Au3Zn (space group I4/mmm, tetragonal)
functional: r²SCAN
resistivity–mean free path product in the basal plane: 9.523 10⁻¹⁶ Ω m²
c-axis resistivity–mean free path product: 8.111 10⁻¹⁶ Ω m²

WS (space group I41md)
functional: r²SCAN
resistivity–mean free path product in the basal plane: 6.982 10⁻¹⁶ Ω m²
c-axis resistivity–mean free path product: 15.58 10⁻¹⁶ Ω m²

Ni2GaSi (space group P4/mmm, tetragonal)
functional: r²SCAN
resistivity–mean free path product in the basal plane: 9.459 10⁻¹⁶ Ω m²
c-axis resistivity–mean free path product: 16.46 10⁻¹⁶ Ω m²

HfTaCu (space group I4mm, tetragonal)
functional: GGA-PBEsol
resistivity–mean free path product in the basal plane: 7.356 10⁻¹⁶ Ω m²
c-axis resistivity–mean free path product: 10.35 10⁻¹⁶ Ω m²

Ru3Ni (space group P-6m2)
functional: r²SCAN
resistivity–mean free path product in the basal plane: 5.368 10⁻¹⁶ Ω m²
c-axis resistivity–mean free path product: 8.082 10⁻¹⁶ Ω m²

ZrAs (zirconium monoarsenide) (space group P63/mmc, hexagonal), initial structure: NiAs type
functional: r²SCAN
resistivity–mean free path product in the basal plane: 22.66 10⁻¹⁶ Ω m²
c-axis resistivity–mean free path product: 10.76 10⁻¹⁶ Ω m²
relative energy E_rel (reference: P63/mmc structure): 63.03 meV/atom

YScAu2Ga2 (space group P-3m1, trigonal)
functional: GGA-PBEsol
resistivity–mean free path product in the basal plane: 18.72 10⁻¹⁶ Ω m²
c-axis resistivity–mean free path product: 13.63 10⁻¹⁶ Ω m²
Poisson's ratio from the Hill-averaged bulk and shear moduli: 0.272
polycrystalline longitudinal sound velocity: 4.336 km/s
vt (polycrystal): 2.425 km/s
ΘD (elastic): 300.9 K

Ru2Pt (space group I4/mmm, tetragonal)
functional: r2SCAN+rVV10
resistivity–mean free path product in the basal plane: 4.382 10⁻¹⁶ Ω m²
c-axis resistivity–mean free path product: 10.10 10⁻¹⁶ Ω m²